{"compound": "Mg4SnGe", "space_group": "P4/mmm", "method": "PET-OMAD-S (machine-learned potential)", "bulk modulus [GPa]": 45}